Simulation summary

According to ωB97M-V//ωB97X-D3(BJ), the metathesis reaction WBr5 + BCl3 → WBr4Cl + BBrCl2 in the gas phase (remark: not checked against measurements; strong spin-orbit coupling is left out) has a ΔH≠ at T = 298 K, doublet spin surface, step 2 of 2, relative to separated reactants of 14.7 kJ/mol.

According to PW6B95-D3(BJ)//ωB97X-D3(BJ), the gas-phase ligand exchange BBr3 + TiCl4 → BBr2Cl + TiBrCl3 (remark: not checked against measurements) has a relative enthalpy ΔH of the singlet TS in step 1 of 2 at 298 K (separated reactants as zero) of 29.5 kJ/mol.

According to ωB97M-V//ωB97X-D3(BJ), the metathesis reaction ReF6 + AlCl3 → ReClF5 + AlCl2F in the gas phase (remark: not checked against measurements; strong spin-orbit coupling is left out) has a ΔH≠ at T = 298 K, doublet spin surface, step 2 of 2, relative to separated reactants of -16.4 kJ/mol.

According to PW6B95-D3(BJ)//ωB97X-D3(BJ), the gas-phase ligand exchange Rh(EtCp)(CO)2 + AlCl3 → RhCl(CO)2 + Al(EtCp)Cl2 (remark: not checked against measurements) has a relative enthalpy ΔH of the singlet TS in step 1 of 2 at 298 K (separated reactants as zero) of 8.0 kJ/mol.

At the PW6B95-D3(BJ)//ωB97X-D3(BJ) level, the gas-phase reaction Nb(OH)3Cl2 + H2O → Nb(OH)4Cl + HCl (remark: the same calculation in ωB97M-V missed its lab check on activation energies; DFT didn't confirm the whole path) shows a relative enthalpy ΔH of the singlet TS in step 1 of 2 at 298 K (separated reactants as zero) of -1.2 kJ/mol.

At the ωB97M-V//ωB97X-D3(BJ) level, the gas-phase ligand exchange Pt(CH2CHCH2)2 + AlH3 → PtH(CH2CHCH2) + AlH2(CH2CHCH2) (remark: not checked against measurements; a lower saddle may exist) shows a relative enthalpy ΔH of the singlet TS in step 1 of 2 at 298 K (separated reactants as zero) of -51.9 kJ/mol.

According to ωB97M-V//ωB97X-D3(BJ), the gas-phase reaction PtF6 + HCl → PtClF5 + HF (remark: this method missed its lab check on activation energies; strong spin-orbit coupling is left out) has a H(TS) − H(separated reactants) at 298 K for triplet step 2 of 2 of -30.3 kJ/mol.

According to r2SCAN-D4//ωB97X-D3(BJ), the gas-phase ligand exchange Pt(CH3)2(cod) + SiH2I2 → Pt(CH3)(cod)I + SiH2ICH3 (cod: 1,5-cyclooctadiene) (remark: not checked against measurements; part of the path wasn't followed, so the barrier may be higher) has a relative enthalpy ΔH of the singlet TS in step 1 of 2 at 298 K (separated reactants as zero) of 83.0 kJ/mol.